We ran MGGAC on an isolated sheet of triclinic ZrS2Br2 (P-1, No. 2) (2-layer stack) and found that its calculated smallest direct gap is 1.972 eV.

We ran EAM (force field) on the (101) surface of Ag2Al (P4/nmm) (11.1 Å film) and found that its surface energy is 1.1 J/m².